First-principles data

Calculations on LaTaON2 (Fmmm) with r2SCAN yield a volume of 13.1 Å³ per atom.
Calculations on Ca5Ir3O12 (P-62m) with r2SCAN yield a volume of 12.2 Å³ per atom.
Calculations on UIrSn (P-62m) with r²SCAN+rVV10 yield a volume of 21.2 Å³ per atom.
Calculations on Ba8As5Cl (I-4) with r²SCAN+rVV10 yield a volume of 34.7 Å³ per atom.